First-principles data

Q: What does PBE give for a (101)-oriented tetragonal GeO2 surface (film thickness 9.7 Å)?
A: The EA is 5.56 eV.

Task: estimate the PBE result for the (010) surface of HfZrO4 (space group Cmmm) (10.4 Å film).
Answer: EA 4.06 eV

Task: estimate the PBEsol result for a (010)-oriented ordered Sc0.4In0.4Al0.2N surface (space group Imm2, no. 44) (film thickness 4.5 Å).
Answer: EA 3.26 eV

Task: estimate the rSCAN result for a (111)-oriented cubic Mg2Ge surface (film thickness 14.7 Å).
Answer: EA 2.72 eV

Q: What does PBE+D3(BJ) give for a two-dimensional crystal of ordered In0.5Ga0.5S0.5Se0.5 (space group R3m, no. 160) (layer count 1)?
A: The EA is 4.50 eV.

Q: What does PBE give for a (001)-oriented MgSiO3 surface (space group C2/m, no. 12) (film thickness 5.6 Å)?
A: The EA is 3.61 eV.

Task: estimate the r2SCAN+rVV10 result for the (010) surface of CoAuC2Se2 (space group Pc) (5.6 Å film).
Answer: EA 4.47 eV

Measurements on PbSe (Fm-3m) find an electron affinity of 4.2 eV.
Task: estimate the WC result for a (001)-oriented rock-salt PbSe surface (space group Fm-3m, no. 225) (film thickness 15.4 Å).
Answer: EA 3.88 eV

Task: estimate the LDA result for the (110) surface of TiSnS4 (space group Imma) (7.5 Å film).
Answer: EA 5.75 eV

Q: What does PBEsol give for a (100)-oriented AgO4I surface (space group I-42m, no. 121) (film thickness 10.4 Å)?
A: The EA is 6.43 eV.

Task: estimate the PBE+D3 result for a two-dimensional crystal of ordered In0.5Ga0.5S (space group R3m, no. 160) (number of layers: 2) (remark: doubtful).
Answer: EA 4.31 eV

Experimentally, ZrO2 (phase not stated) has an electron affinity of 2.5 eV.
Task: estimate the SCAN result for the (001) surface of anatase-type ZrO2 (space group I41/amd) (13.5 Å film).
Answer: EA 2.61 eV

Task: estimate the r2SCAN result for a (11-20)-oriented ordered Ge0.5Sn0.5S0.5Se0.5 surface (space group R3m, no. 160) (film thickness 4.0 Å).
Answer: EA 3.67 eV

Q: What does LAK give for a (100)-oriented CuLaOSe surface (space group P4/nmm, no. 129) (film thickness 8.0 Å)?
A: The EA is 2.00 eV.

Task: estimate the PBE+D3(BJ) result for a two-dimensional crystal of Al2MgH8 (space group P-3m1, no. 164) (number of layers: 3).
Answer: EA 3.22 eV

Q: What does PBE give for a (100)-oriented Sn2CdO3 surface (space group C2/m, no. 12) (film thickness 13.7 Å)?
A: The EA is 2.93 eV.

Q: What does HSE06@PBE give for a (010)-oriented ordered Sn0.5Ge0.5Te surface (space group Cm, no. 8) (film thickness 4.3 Å)?
A: The EA is 3.66 eV.

Task: estimate the HSE06@PBE result for a (11-20)-oriented CuPt-ordered GaP0.5As0.5 surface (film thickness 9.7 Å).
Answer: EA 4.07 eV

Q: What does PBEsol give for the (010) surface of Mg4Se3Te (space group Cm) (6.4 Å film)?
A: The EA is 3.35 eV.

Q: What does PBE give for a (100)-oriented alpha-CdSO4 surface (space group Pmn21, no. 31) (film thickness 13.0 Å)?
A: The EA is 4.54 eV.

Task: estimate the r2SCAN result for a (100)-oriented tetragonal HfSrO3 surface (space group I4/mcm, no. 140) (film thickness 5.8 Å).
Answer: EA 1.40 eV

Task: estimate the vdW-DF-cx result for a (010)-oriented ordered Hf0.5Ti0.5O2 surface (space group Pc, no. 7) (film thickness 15.0 Å).
Answer: EA 4.53 eV

Q: What does vdW-DF give for a two-dimensional crystal of MoSeTe (space group Cm, no. 8) (layer count 1) (remark: doubtful)?
A: The EA is 3.39 eV.

In experiments on BN (cubic, F-43m), the electron affinity is -0.3 eV.
Task: estimate the r2SCAN+rVV10 result for a sheet of BN (space group Fmm2) (2 layers).
Answer: EA 1.32 eV